Computed values

YSc2Al2N5 (C2/m) / LDA (remark: doubtful: it includes the strain energy of another functional's geometry) / E_mix (ref. YSc4N5 and YAl4N5, both I4/m) 64.91 meV/atom